Calculated properties

HSE06-D3(BJ)//r2SCAN+rVV10 with a ωB97M-V cluster correction run on α-cristobalite SiO₂(101) surface with 4.9 single silanol groups/nm², reaction O-H* + SiMe(NMe2)3 → O-SiMe(NMe2)2* + HNMe2 (first ligand exchange), 1.63 nm² cell (remark: not checked against measurements) finished: ΔE_ads of the pre-reaction complex (negative when bound) = -1.07 eV, ΔE from infinitely separated reactants to infinitely separated products = -1.17 eV, net energy change for adsorption plus surface reaction, starting from separated reactants and excluding product desorption = -1.50 eV, energy required to desorb the gaseous product = 0.33 eV
transition-state theory on r2SCAN+rVV10 run on otherwise clean silicon (001)-(2×1) surface whose top atomic layer is germanium, reaction Si2H5* → SiH2* + SiH3* (decomposition of an adsorbed fragment; the group's SiH3 moves to a surface Ge atom that is three or more bonds from its site, and its Si atom bonds to a surface Ge atom that is two bonds from its site) at the two atoms of one dimer (Ge-Si2H5 and Ge-H), 2.36 nm² cell (remark: this method missed its lab check on barriers; a lower path may exist; a state with two lone dangling bonds may have a lower, spin-polarized form; the reference surface relaxed to a lower form) finished: log10(k/s⁻¹) at 600 °C = -0.3
r2SCAN+rVV10 run on LaCl₃ (bulk) in P63/m, etch reaction LaCl3(s) + 2 NMe3(g) → LaCl3(NMe3)2(g) finished: net reaction energy per atom removed = 0.81 eV
r2SCAN on HSE06 geometries run on OZn, platinum atom occupying a zinc lattice site (Pt_Zn), charge -1, spin 1/2, about Cs symmetry, nucleus: O with 3 Zn at 1.90 to 2.01 Å and 1 Pt at 2.04 Å, 2.04 Å from the atom with the most spin, mean of 2 alike (remark: in a test radical the isotropic part was over 25% off the all-electron value) finished: ¹⁷O A_iso = -9.19 MHz, A_dip(¹⁷O) (A∥ = A_iso + 2A_dip) = -6.77 MHz
rev-vdW-DF2 run on clean Mo(110), band of the in-plane vibration of H bonded to three Mo (the lower in wavenumber of 2 such; one mode per cell) at the reacting site before the step C5H5* + H* → CpH (earlier: CpH dissociates at a bond to H), 1.1 nm² cell (remark: such values missed their lab check in r2SCAN+rVV10) finished: harmonic frequency = 736 cm^-1
DD-r2SCAN run on hexagonal La₂O₃ in #164, carbon atom occupying a lanthanum lattice site (C_La), net spin 1 μB at charge -2 and 2 μB at charge -3, in a metastable form at charge -3 (remark: it has rearranged away from the named sites; one charge is never the lowest (negative U); the same atoms are lower as another defect; one vibration describes it poorly; from an extrapolated curve; such values missed their lab check) finished: Huang-Rhys parameter for charge state -3, from the relaxed geometry of charge state -2 = 42
r2SCAN on HSE06 geometries run on HfSiO4 in I41/amd, P on Si's site next to interstitial H, charge -1, spin 1/2, about C1 symmetry, nucleus: O with 1 Si at 1.63 Å and 2 Hf at 2.12 to 2.27 Å, 3.17 Å from the atom with the most spin (remark: this charge is never the stable one; the sign means little, as η is near 1) finished: ¹⁷O NQCC = -2.57 MHz
r2SCAN ΔSCF run on amorphous In-Ga-Zn oxide (In:Ga:Zn = 2:3:1), O atom (neighbours Ga at 1.87 Å (which has 4 O), Ga at 1.93 Å (4 O), Ga at 1.94 Å (5 O); 2.69 Å from the defect) at an O vacancy (charge +2; the missing O was bonded to 1 In, 2 Ga and 1 Zn; nearest metals Zn at 2.2 Å, Ga at 2.3 Å, Ga at 2.3 Å, In at 2.5 Å and Ga at 3.3 Å) (remark: not checked against measurements; a learned potential made the glass; includes a lasting rearrangement of the glass; without the cell's charged background, about 0.2 eV higher per unit of positive charge) finished: O 1s core-level binding energy shift relative to the O average in the defect-free film = 0.88 eV
PBEsol on HSE06 geometries run on m-O₂Zr, palladium atom occupying a zirconium lattice site (Pd_Zr), charge +1, spin 1/2, about C1 symmetry, nucleus: O with 3 Zr at 2.05 to 2.21 Å, 2.76 Å from the atom with the most spin (remark: a lower, rearranged state exists) finished: ¹⁷O A_iso = -5.60 MHz, A_dip(¹⁷O) (A∥ = A_iso + 2A_dip) = -11.9 MHz, integrated spin magnetization in the atom's Voronoi volume = 0.076 electrons
r2SCAN meta-GGA run on diamond-cubic Ge in Fd-3m, Se on Ge's site, in its lowest form at each charge finished: elastic dipole P at charge 0, with Pij = P δij (positive for expansion of the host) = 7.1 eV
r2SCAN+rVV10 on r2SCAN geometries run on bare monoclinic HfO2(-111), one impact of a neutral 5 eV Cl atom, incident along the normal, on a line that passes 0.80 Å from O 1.2 Å below the top and 1.59 Å from Hf 1.2 Å below the top, slab at 0 K, at the moment of the greatest force on the projectile (remark: not checked against measurements; one trajectory, not a mean) finished: PE vs. resting slab + distant projectile = 2.73 eV
HSE06 on r2SCAN geometries run on InP in #216, Sn on In's site at the In core of the 30° Shockley partial, Burgers vector 1/6⟨112⟩, line along ⟨110⟩, glide plane (111), core structure: glide set, with its core atoms paired along the line, one defect per 16.7 Å of line (remark: the same calculation in r2SCAN missed its lab check in Si; includes the potential of a charged line, which depends on the cell) finished: binding energy to the dislocation in charge state +1 (positive = attractive) = 0.75 eV
DD-r2SCAN run on 4H-CSi, pair made of silicon on the carbon site and a magnesium atom occupying a silicon lattice site (Si_C–Mg_Si), on the quasi-cubic site of C and the quasi-cubic site of Si, net spin 1 μB at charge -1 and 0 μB at charge -2 (remark: the pair isn't bound at some charges; such barriers missed their lab check, and real ones can be far lower) finished: classical barrier for electron capture at charge state -1 (configuration-coordinate diagram) = 0.28 eV, ΔEb for e⁻ capture (Marcus), initial charge state -1 = 0.27 eV
r2SCAN meta-GGA run on W at the Σ3 (112) symmetric tilt boundary with a [11̄0] tilt axis in fcc iridium, 1.38 solute atoms per nm² (remark: this method missed its lab check; the solute's site lies off the boundary plane) finished: segregation energy at the most stable site, relative to the most stable site in bulk Ir (negative = bound) = 0.10 eV
HSE06 on r2SCAN geometries run on Ga-Zn-O in the amorphous phase (Ga:Zn at. ratio 1:5), O atom (of a hydroxyl; neighbours Zn at 1.99 Å (which has 4 O), Zn at 1.99 Å (4 O), Zn at 2.03 Å (4 O); H at 0.966 Å; 0.97 Å from the defect) at an O vacancy holding two H (charge +2; as one H on metal and a hydroxyl; the missing O was bonded to 2 Ga and 1 Zn; nearest metals Ga at 1.7 Å, Zn at 2.0 Å, Ga at 2.9 Å, Zn at 3.0 Å and Ga at 3.3 Å) (remark: such values missed their lab check; a learned potential made the glass) finished: oxygen-17 quadrupolar coupling C_Q = -6.42 MHz, ηQ = 0.06
r2SCAN+rVV10 run on M-phase (P21/c) HfO₂ (001) film with 6 layers of metal ions and vacuum on both sides, 2×1 cell, bare, doped with 1 Mg for Hf and 1 O vacancy per 53 Å² cell, dopants in the second cation layer (remark: not checked against measurements) finished: Mg dopant solution energy vs. rock-salt MgO taken in and monoclinic HfO₂ expelled = 1.177 eV per Mg, vacuum-level step change ΔΔE_vac (doped minus undoped, dopant side minus opposite side) = 0.53 eV
DFT-LDA run on α-In₂Se₃-type monolayer of Al₂Se₂Te (Se-Al-Se-Al-Te from the bottom), the polar form is the one with its fourfold metal below, in a form that is polar, but stacked as AbBaC, on its own relaxed lattice (remark: not checked against measurements; the gap closes away from the polar form, so it's sensitive to the k-mesh) finished: relative energy with respect to the polar structure = 10.59 meV per 5-atom cell
r2SCAN-D4//ωB97X-D3(BJ) run on product complex of the gas-phase silylation Ni(EtCp)2 + SiH4 → Ni(EtCp)(SiH3) + EtCpH, triplet; EtCpH: 1-ethylcyclopentadiene (remark: not checked against measurements) finished: H − H(separated reactants) at 298 K = 92.9 kJ/mol
HSE06 ΔSCF on r2SCAN geometries run on corundum (Al₂O₃), cobalt interstitial defect (Coᵢ), charge -1, atom: Co with 3 O at 1.83 to 2.24 Å and 4 Al at 2.07 to 2.32 Å, part of the defect (remark: such values missed their lab check, which had only other elements) finished: Co 2p core-level binding energy shift relative to substitutional Co on the Al site in charge state 0 = -9.27 eV
DFT (PBEsol) run on Li/Si co-substituted GaN in the layered hexagonal phase, kept flat, with cation-site fractions of 2.08% and 4.17%, respectively, stress-free, one quasi-random Ga45Si2LiN48 cell (remark: the same calculation in HSE06 missed its lab check) finished: theoretical band-gap energy (counting any defect levels) = 1.37 eV
DFT (PBEsol) run on one Ru ad-atom on Ru(0001), θ_I = 1/4 (remark: the same calculation in r2SCAN+rVV10 missed its lab check on metal adatoms; functionals disagree on its spin; the added element's arrangement is assumed) finished: adatom adsorption energy E_ads (gas-phase atom as zero, negative if bound) = -5.897 eV
RPBE//rev-vdW-DF2 run on the reaction SiH2I2* → SiH2I* + I* on Si-terminated Mo3Si(110) precovered with 3.7 PF3 per nm², 1.35 nm² cell (remark: not checked against measurements; the layer rearranges into a higher form than its reference, and a lower one may exist) finished: energy change of the surface reaction, each species adsorbed on its own = -0.94 eV
PBEsol on HSE06 geometries run on rutile GeO2 in P42/mnm, Hg on Ge's site, charge +1, spin 1/2, about D2h symmetry, nucleus: Ge with 6 O at 1.84 to 1.92 Å, 2.96 Å from the atom with the most spin, mean of 2 alike (remark: the isotropic part lacks core polarization) finished: a_iso(⁷³Ge) = 1.86 MHz, ⁷³Ge anisotropic hf coupling A_aniso (A∥ = A_iso + 2A_aniso) = -0.04 MHz
optB88-vdW//rev-vdW-DF2 run on reaction Al(hfac)Cl2* → Al(hfac)Cl* + Cl* on Al/Cu-terminated θ-CuAl2(101), hfac: hexafluoroacetylacetonate (remark: this method puts whole depositions too far uphill; the surface itself rearranges) finished: energy change of the surface reaction, each species adsorbed on its own = -0.44 eV